DFT results

AM05 run on vanadium tantalum niobium carbide VTa4NbC6 (space group P3m1, trigonal), point defect Ti_V, 1 of 4 replaced (remark: doubtful: it includes the strain energy of another functional's geometry) finished: ΔE_sub = -1.1 eV